| Formula | Case | Method | Remark | Result |
|---|---|---|---|---|
| rearranged form of fluorinated monoclinic HfO2(-111), with F, then modified (O replaced by 2 F: 1.5 per nm²) | recoil ejection of HfF5 from the surface, kick along the outward normal to the group HfF5 as a whole with ligands that it shared with its neighbours, which has 2 Hf-O, 1 Hf-F and 5 F-Hf bonds to the surface and whose Hf lies 3.77 Å below the highest atom, 1.31 nm² cell at 0 K, one trajectory after a recoil of 13.84 eV | r2SCAN molecular dynamics | may be off, as the trajectory didn't conserve energy well | potential energy change ΔV at 16.65 fs along the trajectory 1.57 eV; potential energy change ΔV at 36.7 fs along the trajectory 3.13 eV; potential energy change ΔV at 59.79 fs along the trajectory 5.08 eV; potential energy change ΔV at 86.22 fs along the trajectory 7.59 eV; potential energy change ΔV at 116.65 fs along the trajectory 8.25 eV; potential energy change ΔV at 142.63 fs along the trajectory 8.17 eV |
| rearranged form of amorphous Si3N4 with NH2 and NH | one impact of a neutral 25 eV He atom, incident along the normal, on a line that passes 1.12 Å from N 4.2 Å below the top and 0.41 Å from Si 5.2 Å below the top, slab at 0 K, depths below the host's highest atom, negative above it | r2SCAN molecular dynamics | the pseudopotentials make the closest collision's repulsion too low; one trajectory, not a mean; a learned potential made the glass | potential energy change ΔV at 11.7 fs along the trajectory 2.28 eV; potential energy change ΔV at 13.7 fs along the trajectory 6.32 eV; potential energy change ΔV at 17 fs along the trajectory 13.87 eV; potential energy change ΔV at 21.9 fs along the trajectory 6.48 eV; potential energy change ΔV at 31.2 fs along the trajectory 8.29 eV; potential energy change ΔV at 44 fs along the trajectory 6.48 eV |
| Si(100)-(2×1), with one Cl on each dimer atom | recoil ejection of Si from the surface, kick along the outward normal to the Si atom, which has 4 Si-Si bonds to the surface and lies 3.15 Å below the highest atom, 1.18 nm² cell at 0 K, one trajectory after a recoil of 13.44 eV | r2SCAN molecular dynamics | - | potential energy change ΔV at 203.5 fs along the trajectory 11.37 eV |
| bare Si0.5Ge0.5(100), with buckled dimers (p(2×2)) | one impact of a neutral 15 eV Ar atom, incident along the normal, on a line that passes 0.80 Å from Ge at the top and 1.81 Å from Ge 1.5 Å below the top, slab at 0 K, depths below the host's highest atom, negative above it | r2SCAN molecular dynamics | one trajectory, not a mean | potential energy change ΔV at 246.9 fs along the trajectory 6.35 eV; potential energy change ΔV at 540.9 fs along the trajectory 5.17 eV |
| α-Al2O3(0001) originally bare, then O → 2 F substitution at 0.7 per nm² | recoil ejection of F from the surface, one trajectory with 14.97 eV imparted along the outward normal to F lying 2.33 Å below the uppermost atom and held to the surface by 3 F-Al bonds, 1.37 nm² surface cell at 0 K | r2SCAN molecular dynamics | - | potential energy change ΔV at 43.19 fs along the trajectory 7.72 eV; potential energy change ΔV at 52.34 fs along the trajectory 8.55 eV |